Simulation summary

orthorhombic bismuth oxide (Bi<sub>2</sub>O<sub>3</sub>) [Pnma, #62] / r²SCANh / formation energy per atom -1.19 eV per atom; vs measured: Bi2O3 (P21/c): formation enthalpy -573.9 kJ/mol
tetragonal nickel indium oxide (NiIn<sub>2</sub>O<sub>4</sub>) [P4<sub>1</sub>22, #91] / r²SCAN+U / calculated density 6.73 g cm⁻³ / decomposition energy ΔE<sub>d</sub> (compound minus competing phases) 39 meV/atom
cubic Sc<sub>2</sub>O<sub>3</sub> [Ia-3, #206], temperature: 900, bands: hse06, carriers: electrons, doping: 19 / AMSET without the carriers' screening of phonons (r²SCAN's bands fitted to HSE06's, with spin-orbit coupling) / AMSET-predicted Seebeck coefficient α at 900 K for 10¹⁹ cm⁻³ electron doping -421 μV/K / maximum n-type power factor at 900 K (AMSET) 4.2 μW/(cm K²) / AMSET power factor at 900 K and optimal electron doping along the most favourable axis 4.2 μW/(cm K²) / thermoelectric power factor (PF) anisotropy ratio, best/worst axis, with electron doping optimised for the best axis (AMSET, T = 900 K) 1.0 / ZT at optimal n-type doping (T = 900 K, assumed κ<sub>L</sub>) 0.31
monoclinic potassium magnesium aluminum phosphide (KMgAlP<sub>2</sub>) [P2/m, #10], temperature: 300 / r2SCAN / κ<sub>L</sub> along c at room temperature (r2SCAN-BTE) 2.66 W m-1 K-1
CsMgBi [P213] / r2SCAN / bulk modulus 18 GPa
cubic Ra<sub>2</sub>Hf<sub>2</sub>Si<sub>3</sub>O<sub>12</sub> [P2<sub>1</sub>3, #198] / r2SCAN / net magnetization 0.00 Bohr magnetons per atom
rhombohedral manganese iron silicide (Mn<sub>3</sub>Fe<sub>3</sub>Si<sub>2</sub>) [R3m, #160], (0001) slab / r2SCAN / surface energy σ 2.36 J/m^2
monoclinic SrTa<sub>2</sub>Si<sub>4</sub>O<sub>14</sub> [Cm, #8], gap: HSE06, wavelength: 589, thickness: 500 / r²SCAN with independent particles and HSE06's gap, at long wavelengths / long-wavelength refractive index (IPA) 1.71 / static birefringence Δn (IPA) 0.085
monoclinic yttrium scandium nitride (Y<sub>5</sub>ScN<sub>6</sub>) [C2/m, #12] / AMSET without the carriers' screening of phonons (r²SCAN's bands fitted to HSE06's, with spin-orbit coupling) / AMSET hole drift mobility at T = 900 K 11 cm2/V·s / p-type PF_max (AMSET, 900 K) 20.7 μW/(cm K²) / AMSET-predicted Seebeck coefficient α at n<sub>h</sub> = 10¹⁹ cm⁻³ and T = 900 K 448 μV/K / p-type zT_max at 900 K for an assumed κ<sub>lat</sub> 0.82 / hole drift mobility along the second-best axis at T = 900 K from AMSET 11 cm2/V·s / polar optical phonon scattering rate of holes in the pure crystal at 900 K 270.1 per ps
orthorhombic yttrium tin selenide (YSnSe<sub>3</sub>) [Imm2, #44] / r2SCAN / spectral width of the transparent region above the lowest plasmon frequency 0.03 eV / width of the hyperbolic energy window 0.47 eV / chroma √(a*² + b*²) 4 / lightness index L* 60 / colour coordinate a* 4 / b* value -1
hexagonal barium zirconium sulfide (BaZrS<sub>3</sub>) [P6<sub>3</sub>/mmc, #194], gap: HSE06, wavelength: 248, period: 100, width: 30, height: 150 / Meep, on r²SCAN+U with the gap of HSE06 / WGP ER (λ = 248 nm) 27.9 dB / WGP transmission T (λ = 248 nm) 46 %
monoclinic thulium chromium gallium germanide (TmCr<sub>6</sub>GaGe<sub>5</sub>) [Pm, #6] / r2SCAN / calculated density 7.45 g cm⁻³ / decomposition energy ΔE<sub>d</sub> (compound minus competing phases) 34 meV/atom / N(E<sub>F</sub>) 0.28 per eV per atom
(11-23)-oriented rhombohedral Si<sub>3</sub>B<sub>2</sub>C<sub>6</sub> surface [R-3c, #167] / r2SCAN / work function 5.27 eV
cubic LuHO [F-43m, #216], temperature: 300, grain: 20, mass of: H, mass: 19.0 / Boltzmann equation in r²SCAN, with H's mass set to 19 / average lattice thermal conductivity at room temperature for a grain size of 20 nm (BTE, r2SCAN, atomic mass of one element modified) 5.08 W m-1 K-1
ZnGeF6 [Fm-3m] / HSE06 / N<sub>v</sub>*K* (electrons, HSE06) 1 / HSE06 electron effective mass along the lightest direction 0.45 m0 / m<sub>e</sub>* (HSE06, heaviest direction) 0.45 m0 / assured electron complexity factor (HSE06) 1 / assured DOS mass m<sub>d</sub>* for electrons from HSE06 0.45 m0
cubic titanium molybdenum germanide (TiMo<sub>2</sub>Ge) [Fm-3m, #225] / PBEsol / calculated density 8.73 g cm⁻³ / decomposition energy ΔE<sub>d</sub> (compound minus competing phases) 369 meV/atom / N(E<sub>F</sub>) 1.50 per eV per atom
Pt2TiO6 [P42/mnm], temperature: 300, mass of: Pt, mass: 47.9 / Boltzmann equation in the hybrid HSE06, with Pt's mass set to 47.9 / HSE06 Boltzmann-transport mean phonon thermal conductivity at room temperature with mass substitution on one element 36.19 W m-1 K-1 / largest principal value of the HSE06 BTE lattice thermal conductivity tensor at room temperature after mass substitution on one element 40.42 W m-1 K-1 / smallest principal value of the HSE06 BTE lattice thermal conductivity tensor at room temperature with the mass of one element artificially altered 34.08 W m-1 K-1 / phonon thermal conductivity anisotropy (highest/lowest direction) at room temperature from the Boltzmann equation in HSE06, with mass substitution on one element 1.19 / average isotopically pure lattice thermal conductivity at room temperature (BTE, HSE06, atomic mass of one element changed) 36.75 W m-1 K-1 / average phonon linewidth-to-frequency ratio at room temperature from the HSE06 Boltzmann transport equation with the mass of one element altered 0.67 %
rhombohedral AlSi<sub>4</sub>C<sub>4</sub>N [R3m, #160] / r²SCAN+rVV10 / formation energy per atom -0.57 eV per atom
trigonal Zr<sub>3</sub>C<sub>2</sub>Cl<sub>2</sub> [P3m1, #156] / r2SCAN / calculated density 5.08 g cm⁻³ / decomposition energy ΔE<sub>d</sub> (compound minus competing phases) 25 meV/atom / cohesive energy 6.49 eV per atom / N(E<sub>F</sub>) 0.18 per eV per atom
GaZn$_2$CsSiAs$_2$S$_2$ [P3m1], temperature: 300, mass of: Cs, mass: 39.1 / Boltzmann equation in PET-MAD, on a structure that the potential relaxed and DFT didn't, with Cs's mass set to 39.1 / coherence fraction κ<sub>C</sub>/κ<sub>L</sub> at room temperature (MLIP, BTE, one element's mass changed) 1.53 % / four-phonon scattering fraction for heat-carrying phonons at room temperature (BTE, MLIP, one element's mass changed) 7.3 % / mean free path above which phonons carry half of the heat at room temperature (Boltzmann transport equation, machine-learned potential, altered mass for one element) 40.1 nm / a-axis lattice thermal conductivity at room temperature (BTE, machine-learned potential, atomic mass of one element modified) 9.03 W m-1 K-1 / MLIP-based phonon thermal conductivity in the b direction at room temperature from Boltzmann transport theory with one element's mass artificially altered 9.03 W m-1 K-1 / κ<sub>lat</sub>,c (300 K, BTE, ML potential, mass substitution on one element) 3.72 W m-1 K-1
tetragonal barium iron molybdenum oxide (Ba<sub>3</sub>FeMo<sub>2</sub>O<sub>9</sub>) [P4/mmm, #123] / r2SCAN / maximum local moment m<sub>max</sub> 3.78 μ_B / μ<sub>0M</sub> 0.00 T / abs(P(E<sub>F</sub>)) 0.00 % / energy of the lowest non-ferromagnetic order relative to the ferromagnetic state -162 meV per magnetic atom
cubic Cs-Au compound CsAu [Fm-3m, #225] / an independent-particle absorption spectrum (r²SCAN, shifted to HSE06's gap) / calculated absorption onset relative to the band gap 0.00 eV / birefringence value (Δn) at λ = 589 nm 0.000 / refractive index at 589 nm 2.31
RbTaS2 [P63/mmc], (0001) surface / r2SCAN / work function 2.11 eV
tetragonal Be<sub>4</sub>BC [P4/mmm, #123], spin-orbit: if heavy / isotropic Eliashberg theory in r²SCAN / superconducting T<sub>c</sub> within the isotropic approximation to Eliashberg theory 1.5 K